DFT results

compound  space group  system  theory  average volume per atom [Å³/atom]
Pb2Si4CGe5  P3m1  at 6 GPa  rVV10  20.6
Al₂LuO₆Y  R32, no. 155  -  PET-MAD-S 1.6 (machine-learned potential)  10.0